Q: What does GGA-PBEsol give for atomic carbon adsorbed on the (111) surface of cobalt in Fm3̄m (unreconstructed, with the B step (close-packed, with a triangular microfacet), on the vicinal (332) surface with terraces 11.3 Å wide, one C per 7.3 Å of step, with C in the terrace's middle, in an fcc hollow, bonded to 3 Co of the terrace)?
A: The magnetic moment on the C atom is 0.1 Bohr magnetons.